First-principles data

[Stillinger-Weber (force field)] trigonal ordered HgSe0.625Te0.375 (space group P3m1, no. 156): K_0 = 47 GPa
[DFT-PBEsol] C54 TiSi2 (space group Fddd, no. 70), (100) in-plane biaxial strain of -1.6%: electron-phonon coupling constant λ = 0.252, 300 K electron mean free path = 14.00 nm